Calculated properties

α-In2Se3-type single layer of AlGaSeTe2 whose five atomic planes run Te, Al, Se, Ga, Te from the bottom up, reversed polarity (4-fold metal at top), cell clamped to the polar one (4-fold metal at bottom)
functional: DFT-r2SCAN
remark: not checked against measurements; the polar form is unstable
step in the planar-averaged electrostatic potential, upper vacuum minus lower: 1.427 V

PtSe2 monolayer on a polar CuBiP2Se6 monolayer, √3×√3 overlayer rotated by 30° on a 1×1 polar layer strained to match it, the polar layer's out-of-plane polarization pointing away from PtSe2, which sits on the face lacking Cu
functional: optB86b-vdW
remark: not checked against measurements
step in the planar-averaged electrostatic potential, upper vacuum minus lower: -0.421 V

2D heterojunction of monolayer WSe2 and polar α-In2Se3-structured monolayer Ga2Se3, 2×2 on √3×√3 R30°, polar layer lattice-matched by strain and polarized toward WSe2, contact on its tetrahedral side
functional: optB86b-vdW
remark: not checked against measurements
step in the planar-averaged electrostatic potential, upper vacuum minus lower: 1.081 V